DFT results

crystal; system; method; remark; binding energy (positive if bound) relative to 2 free F atoms (Fermi level at the VBM of amorphous InGaZnO4) [eV]; binding energy (positive if bound) relative to 2 free F atoms (Fermi level at mid-gap of amorphous InGaZnO4) [eV]; binding energy (positive if bound) relative to 2 free F atoms (Fermi level at the CBM of amorphous InGaZnO4) [eV]
an O vacancy with added 2 F near the interface of amorphous Al2O3 on amorphous InGaZnO4; 1.5 Å into the amorphous InGaZnO4 from interface 1; r2SCAN; "one site in one model; a nearby site is lower; a lower state of another sort isn't counted; a lower structure may be missing; not checked against measurements"; 6.62; 8.13; 9.64